Computed values

At the r2SCAN meta-GGA level, Y2ZrN3 [No. 164] shows a mean density of states in a window of roughly ±0.2 eV centred on EF of 0.184 states/eV per atom, a direction-averaged Drude plasma frequency of 4.681 eV, an ab-plane unscreened plasma frequency of 5.171 eV, an unscreened plasma frequency along c of 3.502 eV, a ρ0λ averaged over transport directions of 18.17 10⁻¹⁶ Ω m² and a ρλ perpendicular to the c-axis of 15.12 10⁻¹⁶ Ω m².
According to HSE03+SOC, rock-salt tantalum monocarbide (-0.8% (110) biaxial strain) has a mean density of states in a window of roughly ±0.2 eV centred on EF of 0.259 states/eV per atom, an average Fermi velocity of 11.46 10⁵ m/s, an E_strained − E_unstrained of 3.142 meV atom⁻¹ and a mean in-plane stress σ∥ (positive = tensile) of -5.878 GPa.
At the r2SCAN meta-GGA level, Mn2P [I4/mcm] (+1.2% shear strain between [001] and [110]) shows a mean density of states in a window of roughly ±0.2 eV centred on EF of 1.056 states/eV per atom, an E_strained − E_unstrained of 0.527 meV atom⁻¹ and a tangential stress of 1.325 GPa.
According to HSE12s, NiAl2 [Cmcm] has a mean density of states in a window of roughly ±0.2 eV centred on EF of 0.330 states/eV per atom.
According to DFT-LDA, CoNi3Mn2 [No. 156] has a mean density of states in a window of roughly ±0.2 eV centred on EF of 1.705 states/eV per atom, a degree of spin polarisation around EF of -30.20 % and a highest spin magnetic moment among all atomic sites of 1.622 μ_B.
At the DFT-LDA level, Sc5SbBi4 [No. 71] shows a mean density of states in a window of roughly ±0.2 eV centred on EF of 0.193 states/eV per atom.
According to DFT (PBEsol), HfTiVN3 [No. 156] (+0.8% (0001) biaxial strain) has a mean density of states in a window of roughly ±0.2 eV centred on EF of 0.505 states/eV per atom, an E_strained − E_unstrained of 1.843 meV atom⁻¹ and a mean in-plane stress σ∥ (positive = tensile) of 3.632 GPa.
According to r2SCAN+SOC, B2 AuMg [Pm-3m] (+1.5% biaxial strain in the (001) plane) has a mean density of states in a window of roughly ±0.2 eV centred on EF of 0.274 states/eV per atom, an average Fermi velocity of 13.44 10⁵ m/s, an E_strained − E_unstrained of 0.667 meV atom⁻¹ and a mean in-plane stress σ∥ (positive = tensile) of 0.431 GPa.